DFT-HSE06 run on a vacancy of Si in free-standing monolayer MoSi2N4 (remark: not checked against measurements) finished: formation energy when neutral (from diamond-structure Si) = 10.70 eV
r2SCAN+rVV10 run on CF adsorbed on Cl-terminated Si(100)-(2×1) with one Cl per dimer atom, associative (non-dissociative) adsorption at 0.85 nm⁻² (remark: the gap nearly closes, so it's sensitive to the cell and method; at best metastable, as a reacted form is lower in r2SCAN+rVV10) finished: adsorption-induced deformation energy of the surface = 1.28 eV, ΔE_def of the adsorbate = 0.03 eV, E_int between the deformed adsorbate and surface = -2.33 eV, nonlocal dispersion component of E_ads = -0.20 eV, change in zero-point energy upon adsorption = 0.08 eV, highest harmonic vibrational frequency of the adsorbate = 1144 1/cm
ωB97M-V//ωB97X-D3(BJ) run on gas-phase reaction e + H2O2 → HO2 + H⁺ + 2e, parent molecule: hydrogen peroxide finished: Eth (thermochemical, 0 K) = 17.03 eV
DFT-r2SCAN run on Al (Fm-3m, cubic), substitutional-interstitial Si-H pair (Si on the Al site), 3.29 Å pair in a 108-site cell, 3 host atoms common to both first shells, H–Al coordination number 6 finished: d_min(H-Al) = 1.97 Å
HSE06 (relaxed in HSE06) run on interstitial N2 in a-In2O3, EF = EC, N2 gas reference (remark: a learned potential made the glass; not checked against measurements; without dispersion) finished: standard deviation of the formation energy across sites adjacent to voids in charge state 0 = 0.26 eV
optB88-vdW//rev-vdW-DF2 run on SiHCl2* → SiCl2* + H* on Cu(111) (remark: not checked against measurements) finished: energy change of the surface reaction, each species adsorbed on its own = -0.01 eV
DFT-r2SCAN run on the Σ3 (110) twist grain boundary in rock-salt TiN (remark: not checked against measurements) finished: work of separation, W_sep = 3.19 J/m^2
CCSD(T)//ωB97X-D3(BJ) run on gaseous CH2NHMe, name: methylaminomethyl radical (remark: not checked against measurements; more diffuse functions might bind the anion more; the ion is at best metastable) finished: vertical detachment energy (VDE) of the anion = 0.11 eV
DFT-HSE06 run on an O vacancy in amorphous Ga-Zn oxide (Ga:Zn = 2:1), 168-atom sample no. 7 (remark: a learned potential made the glass; not checked against measurements; the RPA puts such levels lower in energy; corrected for the glass's own relaxation) finished: trap depth below EC of the (+2/0) level, with the energetically preferred site taken for each charge = 0.01 eV
DFT-r2SCAN run on H interstitial in amorphous In-Ga-Zn-O (In:Ga:Zn = 3:1:1), q = -1, d(H–In) = 1.79 Å, d(H–Zn) = 1.85 Å, d_min(H···O) = 2.42 Å (remark: a learned potential made the glass; this method's wavenumbers just missed their lab check) finished: highest harmonic vibrational frequency of H = 1576 1/cm, net Bader charge of H = -0.40 e
scalar-relativistic r2SCAN run on Cl–Cs pair (neutral atoms, isolated), lowest electronic state found, unrestricted calculation finished: excess of α over β electrons at an interatomic distance of 2.2 Å = 0.00, excess of α over β electrons at an interatomic distance of 2.4 Å = 0.00
RPBE//r2SCAN+rVV10 run on initially bare α-quartz SiO2(0001), closed by siloxane bridges, after adsorbing 2.8 HF per nm², reaction HF(g) → HF(surface, split or whole), 1.44 nm² cell (remark: not checked against measurements; a rebuilt layer, which a real surface needn't reach) finished: mean reaction energy between zero coverage and this coverage = -1.05 eV, average ΔE of reaction over the coverage range from 1.4 per nm² to the present coverage = -0.94 eV
RPBE on rescaled r2SCAN geometries run on TiAl (P4/mmm, tetragonal), freestanding 0.69-nm-thick (111)-oriented thin film, 3 atomic monolayers, 300 K, J ∥ [11-2], 4-atom cell indexing (remark: not checked against measurements; functionals differ widely on its moments) finished: ballistic conductance normalised to width = 4.92 G₀/nm, ballistic electrical conductance divided by cross-section area = 0.544 ×10¹⁵ S/m², ballistic conductance per area normalized to the bulk value = 0.681, σ/σ_bulk in the constant relaxation time approximation with τ = τ_bulk = 0.482, majority-spin fraction of the ballistic conductance = 56 %
HSE06 on r2SCAN geometries run on amorphous oxide with a metal composition of In:Ga:Zn = 2:1:3, In atom (neighbours O at 2.02, 2.06, 2.08, 2.12 and 2.65 Å; nearest metal Zn at 2.88 Å; 4.08 Å from the defect) at an O vacancy (charge +1; the missing O was bonded to 3 In and 1 Zn; nearest metals Zn at 1.9 Å, In at 2.1 Å, In at 2.6 Å, In at 2.6 Å and In at 3.2 Å) (remark: a learned potential made the glass; it may ionize in a larger cell; this form is never the stable one in HSE06) finished: s-orbital spin population in the atom's PAW sphere = 0.001 electrons, p spin population ρp inside the atom's PAW sphere = 0.001 electrons, on-site d spin population (PAW sphere) = 0.000 electrons
rev-vdW-DF2 run on solid Al2(C12H26N2O2)2(Me)2 (C12H26N2O2 has SMILES CN(C)CCN(CC(C)(C)[O-])CC(C)(C)[O-]), crystal of discrete molecules packed in P21/c, 2 f.u. in the primitive cell finished: mass per unit volume = 1.164 g cm⁻³, unique-axis lattice constant = 14.899 Å
DFT-r2SCAN run on GaAs (F-43m), in tension along [210], other stresses relaxed finished: lowest phonon frequency at 20% tensile strain (small-supercell wavevectors, translational modes excluded, negative if imaginary) = 1.78 THz
CCSD(T)//ωB97X-D3(BJ) run on the gas-phase dissociative ionization e⁻ + SiFBrI2 → SiFBrI⁺ + I + 2 e⁻ (remark: not checked against measurements) finished: Eth (thermochemical, 0 K) = 10.69 eV
PBEsol on r2SCAN+rVV10 geometries run on tetragonal P4mm BaTiO3(001) slab between two TiC(001) contacts held at the same potential, 16 cation planes thick, ending in TiO2 below and BaO above, rock-salt TiC strained to fit the film, abrupt single-domain model, at the top electrode (remark: the same calculation in r2SCAN+rVV10 missed its lab check; the electrode is strained by up to 8.2%; a band edge may be pinned at the Fermi level; sensitive to the k-mesh; carriers spilled into the film in r2SCAN+rVV10, so barriers and fields reflect a pinned band edge, not the interface; includes any change in the interface's bonding) finished: change in electron Schottky barrier height on polarization reversal (P away from minus toward the electrode) = -0.38 eV
PBE0-D3(BJ) run on the gas-phase reaction SnH3(OMe) → SnH2 + MeOH (remark: not checked against measurements) finished: enthalpy of activation at 298 K (one step) = 183.9 kJ mol⁻¹, entropy of activation at 298 K and 1 bar (one step) = 2 J/(mol K)
HISS run on O vacancy near the interface of SiO2 on the polar faces of GaN, 6.1 Å into the amorphous SiO2 from interface 1, the Ga face, (0001), of GaN against SiO2, total charge 0, reaction: Si-Si + H2O → Si-OH + H-Si (remark: one path at one site in one model; may include a change elsewhere in the stack; not checked against measurements) finished: ΔE‡ (forward) = 0.93 eV, reverse reaction barrier = 3.77 eV, ΔE_rxn = -2.85 eV
DFT-PBEsol run on Si0.5Ge0.5(100)-(2×1), with one H on each dimer atom, band of the rock of CH3 bonded to N (mixed with the antisymmetric deformation of CH3 bonded to N; the highest in wavenumber of 3 such; 3 modes per cell) at the reacting site after the step Si-H* + Hf(NMe2)4 → Si-Hf(NMe2)3* + HNMe2, 1.2 nm² cell (remark: not checked against measurements; one random arrangement of the alloy; the product may have lower forms) finished: IR band intensity per simulation cell (electric field along the surface normal) = 16 km/mol
DFT-r2SCAN run on Li2MgIn (Fm-3m), r2SCAN structure finished: Sharvin conductance per unit area through the (001) plane = 0.618 ×10¹⁵ S/m², Sharvin conductance per unit area through the (110) plane = 0.641 ×10¹⁵ S/m², Sharvin conductance per unit area through the (111) plane = 0.664 ×10¹⁵ S/m²
PBEsol + dilute-defect thermodynamics with r2SCAN vibrations run on OsAl (Pm-3m, cubic), Al vacancy (remark: the same calculation in r2SCAN missed its lab check on diffusion in compounds; uses lower magnetic states in which it wasn't relaxed) finished: log10 of the equilibrium defect concentration per lattice site at 400 °C in the stoichiometric crystal = -25.3, base-10 logarithm of the equilibrium number of defects per lattice site at 400 °C in off-stoichiometric material with 0.2 at.% excess aluminum = -27.6, base-10 logarithm of the equilibrium number of defects per lattice site at 400 °C in off-stoichiometric material with 0.2 at.% excess osmium = -23.0
DFT-HSE06 run on 4H-SiC (P63mc, hexagonal), Ir in an interstitial position, net magnetization 0 μB (q = +3), 1 μB (q = +2) (remark: one charge is never the lowest (negative U); such values missed their lab check) finished: emission linewidth at 0 K for hole capture by the +2 charge state = 0.43 eV